{"compound": "an O vacancy with added 2 F near the interface of amorphous SiO2 on amorphous InGaZnO4", "system": "0.7 Å into the amorphous InGaZnO4 from interface 2", "method": "HSE06 hybrid DFT", "remark": "one site in one model; a lower structure may be missing; not checked against measurements", "binding energy against dissociation into 2 free F atoms (positive = bound), at E_F = E_V of amorphous InGaZnO₄ [eV]": 3.95, "energy released on binding 2 free F atoms, for E_F at mid-gap of amorphous InGaZnO₄ [eV]": 6.57, "binding energy against dissociation into 2 free F atoms (positive = bound), at E_F = E_C of amorphous InGaZnO₄ [eV]": 9.20}
{"compound": "complex of one oxygen vacancy and 2 additional fluorine atoms near the boundary between an amorphous Al₂O₃ film and bixbyite-phase In₂O₃(001)", "system": "d_int = 1.9 Å (in a-Al₂O₃, from interface #1)", "method": "HSE06 hybrid DFT", "remark": "one site in one model; not checked against measurements", "energy released on binding 2 free F atoms at constant charge 0 [eV]": 11.75}
{"compound": "O vacancy decorated with 2 F atoms near the amorphous HfO₂/amorphous InGa₃Zn₂O₈ interface", "system": "d_int = 1.4 Å (in a-InGa₃Zn₂O₈, from interface #1)", "method": "HSE06 hybrid DFT", "remark": "one site in one model; includes a wider rearrangement of the stack; a lower structure may be missing; not checked against measurements", "binding energy against dissociation into 2 free F atoms (positive = bound), at E_F = E_V of amorphous InGa₃Zn₂O₈ [eV]": 2.14, "energy released on binding 2 free F atoms, for E_F at mid-gap of amorphous InGa₃Zn₂O₈ [eV]": 5.00, "binding energy against dissociation into 2 free F atoms (positive = bound), at E_F = E_C of amorphous InGa₃Zn₂O₈ [eV]": 7.86}
{"compound": "O vacancy decorated with 2 F atoms near the amorphous HfO₂/amorphous InGaZn₄O₇ interface", "system": "d_int = 6.7 Å (in a-InGaZn₄O₇, from interface #1)", "method": "r2SCAN meta-GGA", "remark": "one site in one model; a lower structure may be missing; a nearby site is lower; a lower state of another sort isn't counted; not checked against measurements", "binding energy against dissociation into 2 free F atoms (positive = bound), at E_F = E_V of amorphous InGaZn₄O₇ [eV]": 5.57, "energy released on binding 2 free F atoms, for E_F at mid-gap of amorphous InGaZn₄O₇ [eV]": 6.89, "binding energy against dissociation into 2 free F atoms (positive = bound), at E_F = E_C of amorphous InGaZn₄O₇ [eV]": 8.21}
{"compound": "an O vacancy with added 2 F near the interface of amorphous Al2O3 on amorphous InGaZnO4", "system": "0.6 Å into the amorphous Al2O3 from interface 1", "method": "HISS", "remark": "one site in one model; a lower structure may be missing; includes a wider rearrangement of the stack; not checked against measurements", "binding energy against dissociation into 2 free F atoms (positive = bound), at E_F = E_V of amorphous InGaZnO₄ [eV]": 2.41, "energy released on binding 2 free F atoms, for E_F at mid-gap of amorphous InGaZnO₄ [eV]": 5.96, "binding energy against dissociation into 2 free F atoms (positive = bound), at E_F = E_C of amorphous InGaZnO₄ [eV]": 9.51}
{"compound": "O vacancy decorated with 2 F atoms near the amorphous Al₂O₃/amorphous InGaZn₄O₇ interface", "system": "d_int = 0.2 Å (in a-Al₂O₃, from interface #1)", "method": "HSE06 hybrid DFT", "remark": "one site in one model; a nearby site is lower; a lower state of another sort isn't counted; not checked against measurements", "energy released on binding 2 free F atoms at constant charge +1 [eV]": 7.86}